(101) tetragonal MgHf$_{4}$In$_{5}$ surface (space group P4/mmm), 12.2 Å thin film | r²SCAN+D3(BJ) | density of states within about 0.2 eV of the Fermi level: 0.677 states/eV per atom
(10$\bar{1}$0) hexagonal TiNbAl surface (space group P6$_{3}$/mmc), 7.9 Å thin film | GGA-PBEsol (remark: doubtful) | density of states within about 0.2 eV of the Fermi level: 1.042 states/eV per atom
(110) cubic LaAgZn$_{2}$ surface (space group Fm$\bar{3}$m), 7.2 Å thin film | GGA-PBEsol | density of states within about 0.2 eV of the Fermi level: 0.821 states/eV per atom
(110) cubic CaZn surface (space group Pm$\bar{3}$m), 5.1 Å thin film | r²SCAN | density of states within about 0.2 eV of the Fermi level: 0.726 states/eV per atom